DFT results

monoclinic LiGdSi₂N₄(101̄) surface in Pc; r2SCAN meta-GGA; γ_surf: 1.82 J/m²
Zr31N32 in Pm-3m, (100) surface; r2SCAN meta-GGA; γ_surf: 1.51 J/m²
Sc5Pd4Pt5ZnSn4 in P3m1, (10-17) surface; r2SCAN meta-GGA; γ_surf: 1.31 J/m²
orthorhombic Cs₂Rb₂PdTe₂Cl₂(131) surface in Cmmm; r2SCAN+rVV10; γ_surf: 0.38 J/m²
monoclinic CuNbO₃(201) surface in C2/m; r2SCAN+U; γ_surf: 0.71 J/m²
monoclinic Zn₂₄Se₆S₁₇(031) surface in Pm; r2SCAN meta-GGA (remark: may be polar); γ_surf: 0.61 J/m²
rhombohedral BAs(011̄2) surface in R3̄m; r2SCAN+rVV10; γ_surf: 1.40 J/m²
tetragonal Li₂Pd₂Be(001) surface in I4/mmm; r2SCAN meta-GGA; γ_surf: 0.31 J/m²
L10 PdCd(100) surface; r2SCAN meta-GGA; γ_surf: 1.30 J/m²
tetragonal Ta₅Ge₃(112) surface in I4/mcm; r2SCAN meta-GGA; γ_surf: 2.11 J/m²
perovskite LaWN₃(112̄0) surface; r2SCAN meta-GGA; γ_surf: 1.42 J/m²
tetragonal ScAsS(101) surface in P4/nmm; r2SCAN meta-GGA; γ_surf: 0.55 J/m²
monoclinic Ca₁₂Hf₅GeO₂₄(103̄) surface in P2/m; r2SCAN meta-GGA; γ_surf: 1.26 J/m²
Cs5BC5 in C2221, (010) surface; r2SCAN+rVV10; γ_surf: 0.09 J/m²
cubic BiBAsO₃(BO₃) in P2₁3, (100)-oriented surface; r2SCAN meta-GGA; γ_surf: 0.47 J/m²
cubic Ga₇AlAs₈(100) surface in F4̄3m; r2SCAN+rVV10; γ_surf: 1.11 J/m²
triclinic K₂PbSnBr₂Cl₄(101̄) surface in P1; r2SCAN+rVV10; γ_surf: 0.23 J/m²
cubic InAl₃Sb₄(310) surface in P4̄3m; r2SCAN+rVV10; γ_surf: 0.80 J/m²
triclinic SrCaYTaO₆(100) surface in P1̄; r2SCAN meta-GGA; γ_surf: 1.28 J/m²
NaPbBi7Si6O24 in P3, (11-20) surface; r2SCAN meta-GGA; γ_surf: 0.64 J/m²
orthorhombic AlHfTaO₆(101) surface in Pbcn; r2SCAN meta-GGA; γ_surf: 1.45 J/m²
trigonal Co₂NiPt₃(0001) surface in P3̄m1; r2SCAN meta-GGA; γ_surf: 1.18 J/m²
orthorhombic TcP(102) surface in Pnma; r2SCAN meta-GGA; γ_surf: 1.85 J/m²
orthorhombic MgGa₂GeN₄(230) surface in Pmn2₁; r2SCAN meta-GGA; γ_surf: 1.84 J/m²
tetragonal ZrTl₂(101) surface in P4/mmm; r2SCAN meta-GGA; γ_surf: 0.87 J/m²
LiGdHg16Be2Se20 in P-4, (001) surface; r2SCAN+rVV10; γ_surf: 0.35 J/m²
orthorhombic Pa₃O(121) surface in Immm; r2SCAN meta-GGA; γ_surf: 1.53 J/m²
monoclinic Sc₄RhSn₄(001) surface in C2/m; r2SCAN meta-GGA; γ_surf: 0.96 J/m²
tetragonal Na₄Cu₆Mg₂As₄S₁₃(110) surface in I4̄2m; r2SCAN meta-GGA; γ_surf: 0.35 J/m²
rhombohedral Ta₆WFe₆(112̄6) surface in R3̄m; r2SCAN meta-GGA; γ_surf: 3.02 J/m²
rhombohedral Y₂Ru₃Ir(101̄7) surface in R3̄m; r2SCAN meta-GGA; γ_surf: 2.07 J/m²
orthorhombic BaAc₂GeSe₂(001) surface in Pmma; r2SCAN+rVV10; γ_surf: 0.41 J/m²